Computed values

According to r2SCAN meta-GGA, a Pd-on-Ag substitution (site 3 of 3) in Ag3Cu3Al (R3m) (1 of 12 replaced) has an electronic DOS in a window of about ±0.4 eV centered on the Fermi energy of 0.272 states/eV per atom.

At the WC level, the (100) surface of perovskite cadmium metastannate (film thickness 11.2 Å) (remark: doubtful: it includes the strain energy of another functional's geometry) shows a surface formation energy of 1.38 J m⁻².

At the PBEsol+DMFT level, the (10-10) surface of Ti2FeAl3 (P63/mmc) (film thickness 4.4 Å) shows a maximum PM-phase persistent d-shell moment of 0.599 Bohr magnetons, a largest instantaneous d-shell magnetic moment of 1.847 Bohr magnetons and a quasiparticle mass enhancement of 1.518.

According to r2SCAN meta-GGA, the (100) surface of NbWMo4 (Cmm2) (7.9 Å film) has an electronic DOS in a window of about ±0.2 eV centered on the Fermi energy of 0.827 states/eV per atom.

At the TM level, AgCu6 (R-3) shows an electronic DOS in a window of about ±0.2 eV centered on the Fermi energy of 0.312 states/eV per atom.

At the DFT-LDA level, D03 Fe3Ge shows a theoretical band-gap energy of 0.00 eV.

At the sX-LDA level, the (11-20) surface of LiAuH2 (R-3m) (film thickness 11.0 Å) shows a theoretical band-gap energy of 1.87 eV.

According to GGA-PBEsol, Na6OTe2 (P-3m1) has a K_0 of 26 GPa.

According to HSE06 hybrid DFT, the (100) surface of Ba4SbTe2Br (I4/mmm) (film thickness 3.4 Å) has a surface formation energy of 0.33 J m⁻².

At the r2SCAN+rVV10 level, a neutral Yb vacancy in YbCoIn5 (P4/mmm) (calculated in a cell of 28 atoms) (remark: doubtful: the average over energy may be far from the value at the Fermi level itself, and can even change the other way) shows an electronic DOS in a window of about ±0.4 eV centered on the Fermi energy of 1.170 states/eV per atom.

According to SevenNet-0 (machine-learned potential), a Bi-on-Sn substitution in RhSn2 (I4/mcm) (1 of 16 replaced) has a ΔE_sub of 0.41 eV.

According to GGA-PBEsol, the (11-20) surface of CdHgSSe (P3m1) (film thickness 6.3 Å) has an electron affinity (EA) of 4.29 eV.